Mo5B6 in Cmmm / DFT (PBEsol) / E$_{form}$: -0.52 eV atom⁻¹
ordered Si$_{0.5}$Sn$_{0.5}$ in R3m, rhombohedral / rSCAN (remark: doubtful) / N(E) within ~0.2 eV of E$_{F}$: 0.110 states/eV per atom
GeZrS3O in Amm2 / DFT-LDA (remark: doubtful: it includes the strain energy of another functional's geometry) / E$_{form}$: -1.20 eV atom⁻¹
TaNb$_{2}$VO$_{10}$ in P$\bar{4}$, tetragonal, -3.6% (001) biaxial strain / DFT (PBEsol) / V/N: 12.8 A^3/atom
ReO3-type AlF$_{3}$ / HSE06@PBE / calculated smallest direct gap: 10.79 eV [lab value: AlF3 (R-3c): band gap = 11.0 eV (approximate value)]
Cs2AgInBr3Cl3 in Cmmm / DFT (PBEsol) / bulk modulus K: 25 GPa
ScVSi$_{2}$S$_{2}$ in P4mm, tetragonal / SevenNet-l3i5 (machine-learned potential) / lowest optical phonon frequency at Γ (imaginary shown as negative): 99.20 cm-1
Rh$_{3}$Si$_{2}$ in P$\bar{3}$m1, trigonal, -1% (0001) biaxial strain / LAK / V/N: 14.2 A^3/atom